Calculated properties

near-interface N_O with added H in a-SiO$_{2}$/a-InGaZnO$_{4}$ (model 2), 1.5 Å deep in a-InGaZnO$_{4}$, measured from interface 1 / TASK (remark: one site in one model; shallow levels aren't counted; the passivant doesn't stay bonded at the defect; a nearby site is lower; a lower state of another sort isn't counted; includes a wider rearrangement of the stack; its depth differs with its charge) / equilibrium trap charge state with E$_{F}$ at E$_{v}$ of a-InGaZnO$_{4}$ 4 e / defect charge state with the Fermi level at the conduction band edge of amorphous InGaZnO$_{4}$ 0.00 e
Cu on Ga's site with added H near the interface of amorphous Al2O3 on amorphous InGaZnO4, 1.9 Å into the amorphous InGaZnO4 from interface 1 / HISS (remark: one site in one model; shallow levels aren't counted; includes a wider rearrangement of the stack; its depth differs with its charge) / equilibrium trap charge state with E$_{F}$ at E$_{v}$ of a-InGaZnO$_{4}$ 3 e / defect charge state with the Fermi level at the conduction band edge of amorphous InGaZnO$_{4}$ -1 e